Calculated properties

MgAg2SnTe4 [Aem2]
functional: DFT-PBEsol
formation energy: -0.3 eV atom⁻¹

tetragonal CoW₄P [P4/mcc]
functional: DFT-r2SCAN
crystal density: 16.40 g/cc
average nearest-neighbor distance: 2.484 Å
lattice parameter along the a axis: 5.841 Å
cell length c: 4.898 Å
average of the 15 shortest interatomic distances from the W site: 2.878 Å

3R-WS₂
functional: HSE06+D3
theoretical lowest direct bandgap: 2.423 eV
measured: smallest direct gap 2.06 eV (3R, 77 K, A exciton transition energy, exciton binding not added)

tetragonal Zr₆C₂O [P4₂/mnm]
functional: DFT (LDA)
DOS near E_F (about ±0.4 eV): 0.609 states/eV per atom

tetragonal Pd₁₂V₂AlTi [I4/mmm]
functional: DFT-PBEsol
remark: doubtful: the average over energy may be far from the value at the Fermi level itself, and can even change the other way
spin polarisation near the Fermi level: 49.41 %

tetragonal Ba₄PBiSe [I4mm]
functional: DFT-PBEsol
mean atomic volume: 42 A^3/atom

monoclinic ordered Ta₀.₅Nb₀.₅I₃Br [C2], [010] axis strained uniaxially by -0.75%
functional: r²SCAN+D3(BJ)
CBM effective mass: 1.44 m0

rhombohedral SnSc₂ZnO₆ [R3]
functional: GW (G0W0 from r²SCAN)
theoretical bandgap: 5.0 eV

tetragonal AgAuMn [I4mm]
functional: DFT (LDA)
theoretical bandgap: 0.0 eV

tetragonal Pt₆TiIn [P4/mmm]
functional: TM
remark: doubtful: it includes the strain energy of another functional's geometry
formation energy: -0.7 eV atom⁻¹

CdCN2 [R-3m], +3.6% shear strain between [11-20] and [0001]
functional: DFT-PBEsol
strain energy per atom: 0.632 meV per atom
shear component of the stress tensor: 0.434 GPa

D022 ZrAl3 [I4/mmm]
functional: DFT-PBEsol
DOS near E_F (about ±0.2 eV): 0.345 states/eV per atom
average Fermi velocity: 5.898 10⁵ m/s
Hill shear modulus: 87.18 GPa
E_VRH: 206.2 GPa
stiffness matrix element C11: 194.2 GPa
stiffness matrix element C12: 91.95 GPa
measured: ZrAl3 (tetragonal, I4/mmm): Young's modulus 196 GPa

monoclinic Pt₃TeSe₃S₂ [Cm]
functional: OFR2
DOS near E_F (about ±0.2 eV): 0.174 states/eV per atom

monoclinic Sn₂PtPdS₆ [Cm]
functional: r²SCAN+rVV10
formation energy: -0.5 eV atom⁻¹

rhombohedral CoFe₇ [R3̄m]
functional: SevenNet-0 (machine-learned potential)
mean atomic volume: 11 A^3/atom

chalcopyrite AgInSe2 [I-42d], +2.4% uniaxial strain along [001]
functional: evGW0@r²SCAN
theoretical lowest direct bandgap: 0.719 eV
median photon energy of the optical transitions: 4.650 eV
measured: unstrained AgInSe2 (I-42d): band gap 1.18 eV

monoclinic ordered NaBa₀.₅Sr₀.₅BO₃ [Cm], biaxial ε_∥ = +1%, (100) plane
functional: HSE06+BSE
lowest direct exciton binding energy: 0.784 eV
index of refraction n at a wavelength of 589 nm accounting for electron-hole attraction: 1.804

hexagonal Ta₂SrBa₃O₉ [P6₃/m], under biaxial strain of +2.4% in the (0001) plane, other dimensions fixed
functional: SevenNet-l3i5 (machine-learned potential)
strain energy per atom: 12.78 meV per atom
avg. in-plane stress (+ = tension): 4.757 GPa

MgHf3C [Pm-3m]
functional: DFT-PBEsol
K_0: 142 GPa

rhombohedral Zr₂HfS₃Se₃ [R3]
functional: rev-vdW-DF2
formation energy: -1.5 eV atom⁻¹

tetragonal Ru₂TaMg [P4/mmm]
functional: DFT-PBEsol
lattice parameter along the a axis: 3.115 Å
cell length c: 6.233 Å
crystal density: 11.19 g/cc
average nearest-neighbor distance: 2.681 Å

trigonal Bi₂K₂RbFr₃ [P3m1]
functional: DFT-r2SCAN
crystal density: 4.781 g/cc
average nearest-neighbor distance: 3.871 Å
lattice parameter along the a axis: 6.368 Å
cell length c: 12.37 Å
average of the 11 shortest interatomic distances from the Fr site: 4.209 Å

rhombohedral TaCu₃S₃Te [R3m], [11̄00] axis strained uniaxially by -1%
functional: DFT-PBEsol
theoretical lowest direct bandgap: 2.020 eV

rhombohedral ordered CdS₀.₈Se₀.₂ [R3m], biaxial ε_∥ = +1%, (0001) plane
functional: DFT-r2SCAN
strain perpendicular to the (0001) plane: -0.901 %